With PBE, we obtain for hexagonal LiO4Re (P6422) a calculated electronic band gap of 4.37 eV.
Calculations on tetragonal AgFSrTe (P4/nmm) with HSE06 yield a calculated electronic band gap of 2.30 eV.